HISS+SOC predicts that As2 La2 Ni2 Si1 Sn1 (space group P4mm) ((001)-plane biaxial strain: -0.5%) has a calculated band gap Eg of 0.00 eV.